Computed values

| Crystal | Space group | System | Theory | Result |
|---|---|---|---|---|
| MgNiSb | P4/nmm, No. 129 | - | GGA-PBEsol | ρ 6.29 g/cm^3; electronic DOS g(E$_{F}$) 0.44 per eV per atom |
| Cs$_{2}$ScIBr$_{6}$ | Fm$\bar{3}$m, No. 225 | no spin | r2SCAN+rVV10 | average volume per atom 39.5 A^3/atom |